Calculated properties

rigid-ion Morse (force field) gives Ba2ZrTiO6 [P4mm, no. 99] (+2% (001) biaxial strain) (remark: doubtful) a total energy per atom referenced to zero strain of 10.74 meV/atom and an average in-plane stress (tensile positive) of 5.975 GPa.